First-principles data

compound & space group & functional & cell volume per atom [Å³ per atom] \\
\hline
ScFe₄Si₂ & P4₂/mnm, #136 & DFT (PBEsol) & 12.2 \\